First-principles data

Compound, Symmetry, Case, Theory, Remark, Result
rhombohedral BaSrAsI, "R3m, No. 160", -, DFT-HSE06, without LO-TO splitting, highest Γ-point phonon frequency 146 1/cm
cubic ZrIn6, "Fm-3m, No. 225", -, DFT-PBEsol, doubtful: two programs disagree under PBEsol, resistivity ρ at 300 K 33.2 uOhm cm
Tl3AsO4, P63, -, DFT-PBEsol, -, volume 21.0 Å³ per atom
magnesiocoulsonite (MgV2O4), -, +3% biaxial strain in the (001) plane, PBEsol+SOC, not the ground state, magnetization M 0.56 Bohr magnetons per atom
wolframite-type MgMoO4, P2/c, -, rVV10, -, softest optical mode frequency at q = 0 (negative if unstable) 106.0 1/cm
trigonal Hf2ZrTiN4, "P3m1, No. 156", -, DFT-r2SCAN, -, lattice parameter along the a axis 3.107 Å; lattice parameter c 10.74 Å; ρ_calc 10.21 g/cc; avg. NN distance r_NN 2.228 Å
orthorhombic InGaPAs, "Pmm2, No. 25", "-3.6% uniaxial strain along [001], other dimensions held", DFT-r2SCAN, -, avg. NN distance r_NN 2.428 Å; smallest first-neighbour distance of gallium 2.381 Å; longest center-to-vertex distance in the Ga coordination polyhedron 2.436 Å
monoclinic KZnSO4F, "C2/c, No. 15", -, BEEF-vdW, -, ΔH_f -1.83 eV atom⁻¹
monoclinic Mg2La2Cu2Si3Ge, "C2, No. 5", -, DFT-r2SCAN, -, softest optical mode frequency at q = 0 (negative if unstable) 79.38 1/cm
hexagonal HfWS2Te2, "P-6m2, No. 187", -, DFT (LDA), -, calculated band gap 0.00 eV
Hg2SiSe4, I-4, -, DFT-r2SCAN, doubtful, mean clamped-ion dielectric constant 8.408; directionally averaged long-wavelength refractive index 2.900
tetragonal Fr4Na4Te3Se, "I4mm, No. 107", +3% uniaxial strain along [110], DFT-HSE06, -, volume 40.8 Å³ per atom
tetragonal Zr3RuCd2, "P4/mmm, No. 123", -, PET-OMat-S (machine-learned potential), -, ΔH_f -0.26 eV atom⁻¹
tetragonal Sr2SnO3F2, "P4/nmm, No. 129", -, SevenNet-l3i5 (machine-learned potential), -, softest optical mode frequency at q = 0 (negative if unstable) 19.51 1/cm
tetragonal GeSi2, "I41/amd, No. 141", at 1 GPa, TPSSh, -, calculated band gap 1.01 eV
rhombohedral Li2NaInCl6, "R3, No. 146", "-2.4% biaxial strain in the (10-10) plane, other dimensions held", DFT-HSE06, -, calculated band gap 5.21 eV